Computed values

Compound & Symmetry & Functional & Result \\
\hline
Sc3NiPtCu3 & No. 190 & PET-OMat-S (machine-learned potential) & GH 34.65 GPa; aggregate Young's modulus Y (VRH) 93.18 GPa; frequency of the highest optical mode at Γ in the computed cell 288.3 cm^-1; ΔE_mix vs. P-62m Sc3Ni2Cu3 and P-62m Sc3Pt2Cu3 9.346 meV atom⁻¹; VRH Poisson's ratio 0.345; polycrystalline longitudinal sound velocity 4.498 km/s \\
In3P2Sb & No. 25 & PET-OMat-S (machine-learned potential) & GH 25.82 GPa; aggregate Young's modulus Y (VRH) 65.71 GPa; frequency of the highest optical mode at Γ in the computed cell 299.8 cm^-1; VRH Poisson's ratio 0.272; hardness (Vickers, empirical estimate) 3.899 GPa; polycrystalline longitudinal sound velocity 4.086 km/s \\
Cu2Ag3Al4 & No. 42 & EAM (force field) & GH 38.37 GPa; aggregate Young's modulus Y (VRH) 104.1 GPa; frequency of the highest optical mode at Γ in the computed cell 273.6 cm^-1; ΔE_mix vs. I4/mmm Cu5Al4 and I4/mmm Ag5Al4 8.541 meV atom⁻¹; VRH Poisson's ratio 0.356; polycrystalline longitudinal sound velocity 5.129 km/s \\
HfIrGe & No. 186 & PET-OMat-S (machine-learned potential) & GH 49.50 GPa; aggregate Young's modulus Y (VRH) 134.3 GPa; elastic stiffness c11 269.2 GPa; elastic stiffness c12 173.0 GPa; elastic stiffness c13 107.0 GPa; elastic stiffness c33 169.3 GPa \\
Ti3V5Cr16 & No. 215 & MACE-MPA-0 (machine-learned potential) & GH 67.17 GPa; aggregate Young's modulus Y (VRH) 179.9 GPa; frequency of the highest optical mode at Γ in the computed cell 313.4 cm^-1; ΔE_mix vs. Fd-3m TiCr2 and Fd-3m VCr2 -12.46 meV atom⁻¹; VRH Poisson's ratio 0.339; polycrystalline longitudinal sound velocity 6.477 km/s \\
YSc4AlN6 & No. 156 & PET-MAD-S 1.6 (machine-learned potential) & GH 146.5 GPa; aggregate Young's modulus Y (VRH) 350.5 GPa; elastic stiffness c11 386.3 GPa; elastic stiffness c12 110.8 GPa; elastic stiffness c13 77.02 GPa; elastic stiffness c33 429.5 GPa \\
CoNiCu3 & R3m & EAM (force field) & GH 63.26 GPa; aggregate Young's modulus Y (VRH) 164.1 GPa; elastic stiffness c11 246.5 GPa; elastic stiffness c12 93.74 GPa; elastic stiffness c13 69.11 GPa; elastic stiffness c33 254.4 GPa \\
Mg3RhCu2 & No. 123 & PET-OMAD-S (machine-learned potential) & GH 40.87 GPa; aggregate Young's modulus Y (VRH) 105.3 GPa; elastic stiffness c11 116.6 GPa; elastic stiffness c12 70.58 GPa; elastic stiffness c13 69.52 GPa; elastic stiffness c33 98.61 GPa \\